{"formula": "dinickel silicide", "sg": "Pnma, No. 62", "case": "Ni randomly substituted for Si, Mott two-current model, 6.2 in every 100 lattice sites, equivalent to 19% of Si sites, spins initialized ferromagnetically, lattice vibrations neglected, direction-averaged", "xc": "LDA + Kubo-Greenwood on PBEsol geometries", "remark": "spin mixing could raise it", "electrical resistivity in the T → 0 limit [μΩ cm]": 77.9, "ρ_res/c (c = defect concentration) [μΩ cm per % of sites]": 12}
{"formula": "W", "sg": "Im-3m", "case": "randomly placed Mg atoms on W sites, 3.0 per 100 lattice sites, atoms at rest, averaged over directions", "xc": "LDA + Kubo-Greenwood on PBEsol geometries", "remark": "spin-orbit coupling, which is left out, would probably raise it", "electrical resistivity in the T → 0 limit [μΩ cm]": 19.3, "ρ_res/c (c = defect concentration) [μΩ cm per % of sites]": 6.4}